Simulation summary

| crystal | symmetry | system | theory | remark | result |
|---|---|---|---|---|---|
| gas-phase reaction Ge(iBu)Cl3 → GeCl3 + iBu | - | - | a collision-limit estimate on ωB97M-V//PBE0-D3(BJ) | not checked against measurements | upper limit of log10 k∞ (k∞ in s⁻¹) at 200 °C -15.3; upper limit of log10 k∞ (k∞ in s⁻¹) at 300 °C -9.1; upper limit of log10 k∞ (k∞ in s⁻¹) at 400 °C -4.7 |
| Y2C3 | I-43d | r2SCAN structure | r2SCAN + Boltzmann transport with a constant mean free path | this method missed its lab check; the bands' parts of the mean Hall coefficient nearly cancel, so unequal scattering could change even its sign | 1/(e·abs(mean RH)) at 295 K 0.516 ×10²² cm⁻³; carrier Hall mobility normalised to a mean free path of 1 nm at 295 K 2.19 cm²/Vs |